r2SCAN with HSE06 band edges run on indium titanate [#62], point defect In_Ti finished: relaxation energy E_rel (electron capture, initial charge 0) = 1.02 eV